Simulation summary

alpha-Ge, N_Ge–H_i complex, at the measured lattice, charge 0, C3v symmetry by HSE06 → H–N bond length at the defect (64-site supercell, single k-point) 1.052 Å
wurtzite GaN, B_Ga–H_i complex, charge +1, Cs symmetry by r2SCAN → bond length r(H–N) in the defect centre 1.011 Å, d(H···N) from the defect H to the closest acceptor it faces 2.381 Å, mean separation of the defect's boron atom from 3 neighbouring nitrogen atoms 1.525 Å, total spin magnetic moment 0 μ_B
wurtzite AlN, B_Al–H_i complex, charge +1, Cs symmetry by RPBE at r2SCAN's lattice → bond length r(H–N) in the defect centre 1.018 Å, d(H···N) from the defect H to the closest acceptor it faces 2.325 Å, mean separation of the defect's boron atom from 3 neighbouring nitrogen atoms 1.528 Å
β-Si3N4, P_Si–H_i complex, charge -2, C1 symmetry by HSE06 at r2SCAN's lattice → bond length r(H–N) in the defect centre 1.022 Å, d(H···N) from the defect H to the closest acceptor it faces 2.056 Å